First-principles data

- CsNaBr2 (P4/mmm): G0W0 with the Bethe-Salpeter equation (from r2SCAN) energy of the lowest direct exciton by G0W0 and the Bethe-Salpeter equation 5.66 eV, calculated binding energy of the exciton that the optical gap counts 0.82 eV
- SrCaTiO₄ (Ama2, orthorhombic): G0W0 with the Bethe-Salpeter equation (from r2SCAN) energy of the lowest direct exciton by G0W0 and the Bethe-Salpeter equation 5.55 eV, calculated binding energy of the exciton that the optical gap counts 1.11 eV
- Sr₂BN₂I (P-6m2, hexagonal): G0W0 with the Bethe-Salpeter equation (from r2SCAN) energy of the lowest direct exciton by G0W0 and the Bethe-Salpeter equation 3.96 eV, calculated binding energy of the exciton that the optical gap counts 0.79 eV
- Y(BH₄)Br₂ (C2/c, monoclinic): G0W0 with the Bethe-Salpeter equation (from r2SCAN) energy of the lowest direct exciton by G0W0 and the Bethe-Salpeter equation 5.29 eV, calculated binding energy of the exciton that the optical gap counts 1.09 eV
- BaAlH5 (Pna21): G0W0 with the Bethe-Salpeter equation (from r2SCAN) energy of the lowest direct exciton by G0W0 and the Bethe-Salpeter equation 4.51 eV, calculated binding energy of the exciton that the optical gap counts 0.37 eV
- LiBO₂ (P4₁2₁2, tetragonal): G0W0 with the Bethe-Salpeter equation (from r2SCAN) energy of the lowest direct exciton by G0W0 and the Bethe-Salpeter equation 10.39 eV, calculated binding energy of the exciton that the optical gap counts 1.28 eV
- CaInBr₃ (Cmcm, orthorhombic): G0W0 with the Bethe-Salpeter equation (from r2SCAN) energy of the lowest direct exciton by G0W0 and the Bethe-Salpeter equation 4.78 eV, calculated binding energy of the exciton that the optical gap counts 0.44 eV
- Na2O2 (Immm): G0W0 with the Bethe-Salpeter equation (from r2SCAN) energy of the lowest direct exciton by G0W0 and the Bethe-Salpeter equation 3.65 eV, calculated binding energy of the exciton that the optical gap counts 2.57 eV
- KNaLiP (F-43m, cubic): G0W0 with the Wannier-Mott model (from r2SCAN) energy of the lowest direct exciton by G0W0 and the Bethe-Salpeter equation 2.88 eV
- Sc(SO₄)Br (P4/nmm, tetragonal): G0W0 with the Bethe-Salpeter equation (from r2SCAN) energy of the lowest direct exciton by G0W0 and the Bethe-Salpeter equation 5.39 eV, calculated binding energy of the exciton that the optical gap counts 1.63 eV
- monoclinic GaAlO3 (C2/m): G0W0 with the Bethe-Salpeter equation (from r2SCAN) energy of the lowest direct exciton by G0W0 and the Bethe-Salpeter equation 5.93 eV, calculated binding energy of the exciton that the optical gap counts 0.41 eV
- KNbS₂ (P6₃/mmc, hexagonal): G0W0 with the Wannier-Mott model (from r2SCAN) energy of the lowest direct exciton by G0W0 and the Bethe-Salpeter equation 1.70 eV
- jadeite-type NaAlGe2O6 (C2/c): G0W0 with the Bethe-Salpeter equation (from r2SCAN) energy of the lowest direct exciton by G0W0 and the Bethe-Salpeter equation 6.31 eV, calculated binding energy of the exciton that the optical gap counts 0.59 eV
- TlLaSe₂ (R-3m, rhombohedral): G0W0 with the Wannier-Mott model (from r2SCAN) energy of the lowest direct exciton by G0W0 and the Bethe-Salpeter equation 2.90 eV
- LiZn2AlS4 (I-42m): G0W0 with the Wannier-Mott model (from r2SCAN) energy of the lowest direct exciton by G0W0 and the Bethe-Salpeter equation 4.64 eV
- Cs₂HBr (R-3m, rhombohedral): G0W0 with the Bethe-Salpeter equation (from r2SCAN) energy of the lowest direct exciton by G0W0 and the Bethe-Salpeter equation 4.69 eV, calculated binding energy of the exciton that the optical gap counts 0.98 eV
- InWO3F3 (R3): G0W0 with the Bethe-Salpeter equation (from r2SCAN) energy of the lowest direct exciton by G0W0 and the Bethe-Salpeter equation 4.53 eV, calculated binding energy of the exciton that the optical gap counts 2.30 eV
- CsNaSe (P4/nmm): G0W0 with the Bethe-Salpeter equation (from r2SCAN) energy of the lowest direct exciton by G0W0 and the Bethe-Salpeter equation 3.85 eV, calculated binding energy of the exciton that the optical gap counts 0.30 eV
- Ca2SiB2O7 (P-421m): G0W0 with the Bethe-Salpeter equation (from r2SCAN) energy of the lowest direct exciton by G0W0 and the Bethe-Salpeter equation 8.43 eV, calculated binding energy of the exciton that the optical gap counts 0.80 eV
- BaMgS₂ (Cmcm, orthorhombic): G0W0 with the Bethe-Salpeter equation (from r2SCAN) energy of the lowest direct exciton by G0W0 and the Bethe-Salpeter equation 3.94 eV, calculated binding energy of the exciton that the optical gap counts 0.28 eV
- BaBeSiO₄ (P6₃, hexagonal): G0W0 with the Bethe-Salpeter equation (from r2SCAN) energy of the lowest direct exciton by G0W0 and the Bethe-Salpeter equation 6.90 eV, calculated binding energy of the exciton that the optical gap counts 0.79 eV
- Rb₂Ac₂SeS₃ (R3m, rhombohedral): G0W0 with the Bethe-Salpeter equation (from r2SCAN) energy of the lowest direct exciton by G0W0 and the Bethe-Salpeter equation 3.97 eV, calculated binding energy of the exciton that the optical gap counts 0.47 eV
- hexagonal perovskite BaNiO₃: G0W0 with the Bethe-Salpeter equation (from r2SCAN) energy of the lowest direct exciton by G0W0 and the Bethe-Salpeter equation 1.73 eV, binding energy of the lowest singlet exciton on G0W0's levels 1.24 eV
- KB(OH)₄ (I4₁/a, tetragonal): G0W0 with the Bethe-Salpeter equation (from r2SCAN) energy of the lowest direct exciton by G0W0 and the Bethe-Salpeter equation 8.02 eV, calculated binding energy of the exciton that the optical gap counts 1.32 eV